- bare Pt(111), reaction MoO2Cl2 → MoO2Cl* + Cl* at a full inhibitor layer of (dimethylamino)trimethylsilane (bound by SiMe3(NMe2) → SiC5H14N* + ½ H2; 1.8 per nm²), 1.67 nm² cell, gas at 10 Pa: transition-state theory on r2SCAN+rVV10 (remark: not checked against measurements; the product can fall back, so it assumes a further step that takes 1 s; with estimated vibrations) log10 of the net rate per site in s⁻¹, ignoring competing reactions (250 °C) -1.1, log10 of the net rate per site in s⁻¹, ignoring competing reactions (400 °C) -3.7, log10 of the net rate per site in s⁻¹, ignoring competing reactions (550 °C) -5.4
- clean W(110) surface, reaction Mo(cht)(CO)3 → Mo(cht)(CO)3* (between the inhibitors; Mo(cht)(CO)3 = tricarbonyl(cycloheptatriene)molybdenum) at a full inhibitor layer of bis(dimethylamino)dimethylsilane (bound by SiMe2(NMe2)2 → SiC4H12N* + C2H6N*; 1.3 per nm²), lateral cell area 1.48 nm², under 10 Pa of gas: transition-state theory on r2SCAN+rVV10 (remark: not checked against measurements; from a constrained structure, not a true saddle; the inhibitors move aside, over an unknown barrier; the top may be a constrained point on the way into the layer; with estimated vibrations) log10 of the net rate per site in s⁻¹, ignoring competing reactions (150 °C) -12.2, log10 of the net rate per site in s⁻¹, ignoring competing reactions (250 °C) -10.8, log10 of the net rate per site in s⁻¹, ignoring competing reactions (350 °C) -9.8
- a-SiO2 (4.1 OH/nm²), reaction O-H* + MoO2Cl2 → O-MoO2Cl* + HCl at a full inhibitor layer of trimethoxy(propyl)silane (bound by Si(nPr)(OMe)3 + H* → SiC5H13O2* + CH4O; 2.8 per nm²), less one molecule per cell,, lateral cell area 1.45 nm², under 10 Pa of gas: transition-state theory on optB88-vdW//r2SCAN+rVV10 (remark: not checked against measurements; one patch of a glass that a learned potential made; the slab has a lower form; with estimated vibrations) log10 of the net rate per site in s⁻¹, ignoring competing reactions (250 °C) 0.4, log10 of the net rate per site in s⁻¹, ignoring competing reactions (400 °C) 0.2, log10 of the net rate per site in s⁻¹, ignoring competing reactions (550 °C) 0.1
- NH2/NH-terminated amorphous Si3N4 (4.3 NH2/nm², 4.3 NH/nm²), reaction phenol → OPh* + H* (by O-H scission, opening one of the surface's Si-N bonds), lateral cell area 1.16 nm², under 10 Pa of gas: transition-state theory on r2SCAN+rVV10 (remark: this method missed its lab check on sticking probabilities; its edge-sharing tetrahedra may be unusually reactive; one patch of a glass that a learned potential made; the product can fall back, so it assumes a further step that takes 1 s; the slab has a lower form) log10 of the net rate per site in s⁻¹, ignoring competing reactions (150 °C) -2.9, log10 of the net rate per site in s⁻¹, ignoring competing reactions (250 °C) -2.5, log10 of the net rate per site in s⁻¹, ignoring competing reactions (350 °C) -2.6, log10 of the net rate per site in s⁻¹, ignoring competing reactions (450 °C) -3.9
- hydroxylated monoclinic ZrO2(-111) facet bearing 4.5 bridging OH groups per square nanometer, reaction O-H* + HfCl4 → O-HfCl3* + HCl at a full inhibitor layer of trimethoxy(propyl)silane (bound by Si(nPr)(OMe)3 + H* → SiC5H13O2* + CH4O; 2.3 per nm²), less one molecule per cell,, lateral cell area 1.33 nm², under 10 Pa of gas: transition-state theory on ωB97M-V//r2SCAN+rVV10 (remark: not checked against measurements; no saddle was found; the products lie above the transition state; with estimated vibrations) log10 of the net rate per site in s⁻¹, ignoring competing reactions (150 °C) 1.0, log10 of the net rate per site in s⁻¹, ignoring competing reactions (250 °C) 3.6, log10 of the net rate per site in s⁻¹, ignoring competing reactions (350 °C) 4.1
- clean TiN (100) facet, reaction Ru(EtCp)(dmpd) → Ru(dmpd)* + EtCp* (Ru(EtCp)(dmpd) = (2,4-dimethylpentadienyl)(ethylcyclopentadienyl)ruthenium) at a full inhibitor layer of ethanol (bound by EtOH → C2H5O* + ½ H2; 6.7 per nm²), lateral cell area 1.78 nm², under 10 Pa of gas: transition-state theory on r2SCAN+rVV10 (remark: not checked against measurements; a surface atom is drawn up, over an unknown barrier; from a constrained structure, not a true saddle; the final products' energy is unknown; with estimated vibrations) log10 of the net rate per site in s⁻¹, ignoring competing reactions (150 °C) -69.6, log10 of the net rate per site in s⁻¹, ignoring competing reactions (250 °C) -56.5, log10 of the net rate per site in s⁻¹, ignoring competing reactions (350 °C) -47.6
- amorphous HfO2 with 6.7 OH per nm², reaction [I]* + Hf(NMe2)4 → NMe2* + [I]Hf(NMe2)3 (Hf(NMe2)4 = tetrakis(dimethylamido)hafnium) at a full inhibitor layer of iodoethane (bound by EtI → C2H5* + I*; 1.7 per nm²), less one molecule per cell,, 1.19 nm² cell, gas at 10 Pa: transition-state theory on r2SCAN+rVV10 (remark: not checked against measurements; from a constrained structure, not a true saddle; in the adsorbed product the ligand only bridges to the surface; one patch of a glass that a learned potential made; other bonds change too; the constraint may raise the top; the separated products may be too high; with estimated vibrations) log10 of the net rate per site in s⁻¹, ignoring competing reactions (150 °C) -3.3, log10 of the net rate per site in s⁻¹, ignoring competing reactions (250 °C) -3.7, log10 of the net rate per site in s⁻¹, ignoring competing reactions (350 °C) -4.0
- a-Al2O3 (7.2 OH/nm²), reaction C3H9OSi* + H* → C3H10OSi at a full inhibitor layer of chlorotrimethylsilane (bound by SiMe3Cl + H* → SiC3H9* + HCl; 2.7 per nm²), supercell area of 1.11 nm²: transition-state theory on rev-vdW-DF2//r2SCAN+rVV10 (remark: r2SCAN+rVV10 missed its lab check on layers' densities and losses; one patch of a glass that a learned potential made; the slab has a lower form) log10 of the net rate per site in s⁻¹, ignoring competing reactions (150 °C) 6.9, log10 of the net rate per site in s⁻¹, ignoring competing reactions (250 °C) 9.1, log10 of the net rate per site in s⁻¹, ignoring competing reactions (350 °C) 10.4, log10 of the net rate per site in s⁻¹, ignoring competing reactions (450 °C) 11.0
- clean Ru(0001) surface, reaction Ru(acac)2(CO)2 → Ru(acac)2(CO)* + CO* (Ru(acac)2(CO)2 = bis(acetylacetonato)dicarbonylruthenium) at a full inhibitor layer of aniline (bound by aniline → C6H6N* + ½ H2; 1.9 per nm²), lateral cell area 1.57 nm², under 10 Pa of gas: transition-state theory on optB88-vdW//r2SCAN+rVV10 (remark: not checked against measurements; the product can fall back, so it assumes a further step that takes 1 s; with estimated vibrations) log10 of the net rate per site in s⁻¹, ignoring competing reactions (150 °C) 0.8, log10 of the net rate per site in s⁻¹, ignoring competing reactions (250 °C) 0.8, log10 of the net rate per site in s⁻¹, ignoring competing reactions (350 °C) 0.8
- clean Mo(110) surface, reaction triazole → C2H3N3* (with its ring open; triazole = 1,2,4-triazole), lateral cell area 1.12 nm², under 10 Pa of gas: transition-state theory on optB88-vdW//r2SCAN+rVV10 (remark: r2SCAN+rVV10 missed its lab check on sticking probabilities) log10 of the net rate per site in s⁻¹, ignoring competing reactions (150 °C) 4.5, log10 of the net rate per site in s⁻¹, ignoring competing reactions (250 °C) 4.4, log10 of the net rate per site in s⁻¹, ignoring competing reactions (350 °C) 4.4, log10 of the net rate per site in s⁻¹, ignoring competing reactions (450 °C) 4.4
- amorphous InGaZnO4 with 6.9 OH per nm², reaction O-H* + Ru(EtCp)2 → O-Ru(EtCp)* + EtCpH (Ru(EtCp)2 = bis(ethylcyclopentadienyl)ruthenium) at a full inhibitor layer of butanethiol (bound by BuSH + OH* → C4H9S* + H2O; 5.2 per nm²), 1.16 nm² cell, gas at 10 Pa: transition-state theory on rev-vdW-DF2//r2SCAN+rVV10 (remark: not checked against measurements; from a constrained structure, not a true saddle; one patch of a glass that a learned potential made; the final products' energy is unknown; the slab has a lower form; with estimated vibrations) log10 of the net rate per site in s⁻¹, ignoring competing reactions (150 °C) -65.4, log10 of the net rate per site in s⁻¹, ignoring competing reactions (250 °C) -53.2, log10 of the net rate per site in s⁻¹, ignoring competing reactions (350 °C) -44.9
- amorphous WO3 with 4.1 OH per nm² (a model of tungsten's native oxide), reaction [C4H9S]* + MoCl5 → Cl* + [C4H9S]MoCl4 at a full inhibitor layer of butanethiol (bound by BuSH + OH* → C4H9S* + H2O; 4.1 per nm²), 1.46 nm² cell, gas at 10 Pa: transition-state theory on rev-vdW-DF2//r2SCAN+rVV10 (remark: not checked against measurements; a lower path may exist; a structure isn't fully relaxed; an unconfirmed saddle; one patch of a glass that a learned potential made; other bonds change too; with estimated vibrations) log10 of the net rate per site in s⁻¹, ignoring competing reactions (250 °C) -5.7, log10 of the net rate per site in s⁻¹, ignoring competing reactions (400 °C) -4.5, log10 of the net rate per site in s⁻¹, ignoring competing reactions (550 °C) -3.7
- clean Cu(111) surface, reaction HfCl4 → HfCl3* + Cl* at a full inhibitor layer of hexafluoroacetylacetone (enol) (bound by Hhfac → C5HO2F6* + ½ H2; 2.7 per nm²), less one molecule per cell,, lateral cell area 1.48 nm², under 10 Pa of gas: transition-state theory on rev-vdW-DF2//r2SCAN+rVV10 (remark: not checked against measurements; the inhibitors move aside, over an unknown barrier; the product can fall back, so it assumes a further step that takes 1 s; with estimated vibrations) log10 of the net rate per site in s⁻¹, ignoring competing reactions (150 °C) -6.9, log10 of the net rate per site in s⁻¹, ignoring competing reactions (250 °C) -7.9, log10 of the net rate per site in s⁻¹, ignoring competing reactions (350 °C) -8.5
- AlN(0001) with its topmost Al atoms 75% NH2-capped and 25% NH3-capped, following MoF6 chemisorption via N-H* + MoF6 → N-MoF5* + HF, reaction MoF5* + H2 → MoHF4* + HF, lateral cell area 1.00 nm², under 10 Pa of gas: transition-state theory on rev-vdW-DF2//r2SCAN+rVV10 (remark: not checked against measurements; a lower path may exist; the adsorbed by-product has given its proton to another atom; the polar slab has an unscreened field; the precursor's own reaction is doubtful; the reference surface relaxed to a lower form) log10 of the net rate per site in s⁻¹, ignoring competing reactions (150 °C) -13.4, log10 of the net rate per site in s⁻¹, ignoring competing reactions (250 °C) -10.5, log10 of the net rate per site in s⁻¹, ignoring competing reactions (350 °C) -8.6, log10 of the net rate per site in s⁻¹, ignoring competing reactions (450 °C) -7.2
- a-TiO2 (4.1 OH/nm²), reaction O-[C4H12NSi]* + HfCl4 → O-HfCl3* + [C4H12NSi]Cl* at a full inhibitor layer of bis(dimethylamino)dimethylsilane (bound by SiMe2(NMe2)2 + H* → SiC4H12N* + C2H7N; 2.0 per nm²), less one molecule per cell,, lateral cell area 1.46 nm², under 10 Pa of gas: transition-state theory on optB88-vdW//r2SCAN+rVV10 (remark: not checked against measurements; a higher saddle may lie on the way; one patch of a glass that a learned potential made; the product can fall back, so it assumes a further step that takes 1 s; with estimated vibrations) log10 of the net rate per site in s⁻¹, ignoring competing reactions (150 °C) -11.5, log10 of the net rate per site in s⁻¹, ignoring competing reactions (250 °C) -9.3, log10 of the net rate per site in s⁻¹, ignoring competing reactions (350 °C) -7.9
- amorphous MoO3 with 4.1 OH/nm² (model of the native oxide on Mo), reaction [C2H3O2]* + Ru(tmm)(CO)3 → [C2H3O2]Ru(tmm)(CO)2* + CO (Ru(tmm)(CO)3 = tricarbonyl(trimethylenemethane)ruthenium) at a full inhibitor layer of acetic acid (bound by AcOH + OH* → C2H3O2* + H2O; 4.1 per nm²), lateral cell area 1.46 nm², under 10 Pa of gas: transition-state theory on HSE06-D3(BJ)//r2SCAN+rVV10 (remark: not checked against measurements; a structure isn't fully relaxed; from a constrained structure, not a true saddle; one patch of a glass that a learned potential made; the reference layer relaxed to a lower form; with estimated vibrations) log10 of the net rate per site in s⁻¹, ignoring competing reactions (150 °C) -19.8, log10 of the net rate per site in s⁻¹, ignoring competing reactions (250 °C) -16.1, log10 of the net rate per site in s⁻¹, ignoring competing reactions (350 °C) -13.6